[vdW-DF-C09] HCuOF (space group P21/c), Zn substituting for Cu, 1 in 8 (remark: doubtful: it includes the strain energy of another functional's geometry): energy of substitution = -2.4 eV
[SCAN+rVV10] LiNbO3-type magnesium titanium trioxide (space group R3c), Br(O), 1 out of 24 (remark: doubtful: it includes the strain energy of another functional's geometry): energy of substitution = 6.5 eV
[MACE-MPA-0 (machine-learned potential)] Pt3Cu2Al10 (space group I4/mmm), Zn substituting for Cu, 1 in 4: energy of substitution = 0.5 eV
[r²SCAN+SOC] NbTi2Si2C5 (space group P3m1), Ge substituting for Si (site 1 of 2), 1 in 8: energy of substitution = 1.2 eV
[HSE] tetragonal Bi2Sr5O2 (space group P4/mmm), Na(Sr) (14-fold site), 1 out of 20 (remark: doubtful: it includes the strain energy of another functional's geometry): energy of substitution = 2.4 eV
[r²SCAN+SOC] Sc2AsTe (space group R-3m), Se substituting for Te, 1 in 7 (remark: doubtful: it includes the strain energy of another functional's geometry): energy of substitution = -0.8 eV
[rVV10] hexagonal trivanadium tetrasulfide (V3S4) (space group P63/m), Bi(V), 1 out of 12 (remark: doubtful: it includes the strain energy of another functional's geometry): energy of substitution = 4.3 eV
[N12] pyrite-type tin(IV) oxide, Ni(Sn), 1 out of 16: energy of substitution = 4.7 eV
[r²SCAN] hexagonal InCo (space group P6/mmm), Mg(In) (site 2 of 2), 1 out of 18 (remark: doubtful): energy of substitution = 0.1 eV
[PET-OMAD-S (machine-learned potential)] ThSi2-type yttrium disilicide, La(Y), 1 out of 10: energy of substitution = 0.1 eV
[GGA-PBEsol] rhombohedral Ni3RuLa2 (space group R-3m), Y(La), 1 out of 8: energy of substitution = -0.2 eV
[r²SCAN] TiNb3C2N2 (space group R3m), Se substituting for C (next to 3 Nb and 3 Ti), 1 in 8 (remark: doubtful): energy of substitution = 2.7 eV
[DFT-LDA] tetragonal GaCuBr4 (space group I-4), Cl(Br), 1 out of 20 (remark: doubtful: it includes the strain energy of another functional's geometry): energy of substitution = -0.2 eV
[r²SCAN+rVV10] triclinic NaTCM (NaC4N3) (space group P-1), P(N) (site 1 of 3), 1 out of 18 (remark: doubtful: the cell isn't fully relaxed): energy of substitution = 1.7 eV
[HSE] wurtzite-derived magnesium germanium nitride, Ir(Ge), 1 out of 8 (remark: doubtful: it includes the strain energy of another functional's geometry): energy of substitution = 5.0 eV
[r²SCAN] monoclinic strontium dialuminate (SrAl4O7) (space group C2/c), Rb(Sr), 1 out of 4: energy of substitution = 5.5 eV
[HSE] tetragonal ZnAgYLa (space group P4mm), Zr(Y), 1 out of 8: energy of substitution = 0.9 eV
[GGA-PBEsol] trigonal Hf6GeAs2 (space group P31m), Nb(Hf) (12-fold site), 1 out of 18: energy of substitution = 0.4 eV
[r²SCAN+SOC] trigonal Ti3Hf3GeSi2 (space group P31m), Ta(Hf), 1 out of 9 (remark: doubtful: it includes the strain energy of another functional's geometry): energy of substitution = 0.4 eV
[PET-OMAD-S (machine-learned potential)] Sr5Ge3 (space group I4/mcm), In substituting for Ge (8-fold site), 1 in 12: energy of substitution = 0.5 eV
[r²SCAN+SOC] triclinic ZnHgCd3S5 (space group P1), Ga(Cd) (site 1 of 3), 1 out of 9: energy of substitution = 0.8 eV
[r²SCAN+D3(BJ)] Cd5HgSe4Te2 (space group Cm), As substituting for Te (next to 3 Cd and 1 Hg), 1 in 6: energy of substitution = 1.4 eV
[GGA-PBEsol] monoclinic Ge9Si7 (space group Cm), Al(Ge) (site 8 of 9), 1 out of 18 (remark: doubtful: it relaxed to a cell whose proportions differ from the given one's by over 8%): energy of substitution = 0.6 eV
[r²SCAN] tetragonal Zr3Te (space group P4/mmm), S(Te), 1 out of 8: energy of substitution = -0.2 eV
[r²SCAN+rVV10] rhombohedral Ni4CaO8 (space group R-3m), N(O) (site 1 of 2), 1 out of 16 (remark: doubtful: it includes the strain energy of another functional's geometry): energy of substitution = 3.1 eV
[r²SCAN+rVV10] wadsleyite (dimagnesium silicate) (space group Imma), Cd(Si), 1 out of 8 (remark: doubtful: the cell isn't fully relaxed): energy of substitution = 9.7 eV
[r²SCAN+rVV10] InGaAlSb3 (space group Pm), Pb substituting for Al (site 2 of 2), 1 in 4: energy of substitution = 1.2 eV
[vdW-DF2] cubic CuMoTiZr (space group F-43m), Mn(Ti), 1 out of 8 (remark: doubtful): energy of substitution = 0.9 eV
[HSE] orthorhombic dicalcium stannate (Ca2SnO4) (space group Pbam), B(Sn), 1 out of 4 (remark: doubtful: it includes the strain energy of another functional's geometry): energy of substitution = 1.4 eV
[DFT-LDA] orthorhombic Mg4STe3 (space group Pmm2), As(S), 1 out of 4 (remark: doubtful: it includes the strain energy of another functional's geometry): energy of substitution = 2.9 eV
[r²SCAN] Zr2NiSi2 (space group C2/m), Sb substituting for Si (4-fold site), 1 in 12: energy of substitution = 1.2 eV
[SCAN+rVV10] orthorhombic Cu2SrO3 (space group Cmmm), F(O) (3-fold site), 1 out of 18 (remark: doubtful: it includes the strain energy of another functional's geometry): energy of substitution = -1.0 eV